DFT-r2SCAN predicts that CaAlBO4 (I-4) has a heat of formation of -3.1 eV per atom.
r²SCAN+U gives Ba2CoMnO6 (#51) a volume per atom of 13 A^3/atom.
DFT-r2SCAN gives Li3U4O12 (#146) a heat of formation of -3.2 eV per atom.
DFT-r2SCAN gives KVBr2F (#62) a max. atomic moment of 2.14 Bohr magnetons, a magnetization of 0.00 T and a magnetic energy difference ΔE = E_other − EFM (lowest-energy other order) of -108 meV per magnetic atom.
DFT-r2SCAN predicts that Zr2MnFe3 (R-3m) has a r2SCAN-calculated anisotropy field Ba of 1.3 T, a κ (magnetic hardness, r2SCAN) of 0.85, an upper limit of (BH)_max in r2SCAN of 165 kJ/m³ and a magnetic polarization (J = μ_0M) from r2SCAN of 0.91 T.
r²SCAN+rVV10 predicts that Bi2ScU3Te3 (#193) has a heat of formation of -0.8 eV per atom.
r²SCAN+U predicts that MgMn(CO3)2 (#13) has a computed direct gap Eg^dir of 4.48 eV.
r²SCAN+rVV10 gives HgTlSi7As (#160) a shear elastic modulus of 19 GPa and an E-modulus of 49 GPa.
DFT-HSE06 gives RbCaHfF7 (#63) a heat of formation of -3.9 eV per atom.
r²SCAN+rVV10 gives Tl2AgSbSe4 (#15) a K0 of 55 GPa.
DFT-HSE06 predicts that Li4ZrTiN4 (#25) has a volume per atom of 11 A^3/atom.
r²SCAN+U predicts that Rb2NaCrCl6 (#225) has a max. atomic moment of 2.74 Bohr magnetons, a magnetization of 0.00 T and a magnetic energy difference ΔE = E_other − EFM (lowest-energy other order) of -1 meV per magnetic atom.
DFT-r2SCAN predicts that Li2FeO3 (#167) has a heat of formation of -1.8 eV per atom.
r²SCANh predicts that MgCN2 (#122) has a computed direct gap Eg^dir of 5.09 eV, a calculated density of 3.54 g/cm³ and an E_compound − E_competing phases of 560 meV per atom.
DFT-r2SCAN gives LaIrIn2 (Cmcm) a net magnetization of 0.0 μ_B/atom.
r²SCAN+rVV10 predicts that FeTeI (#24) has a max. atomic moment of 3.40 Bohr magnetons, a magnetization of 0.00 T and a magnetic energy difference ΔE = E_other − EFM (lowest-energy other order) of -370.8 meV per magnetic atom.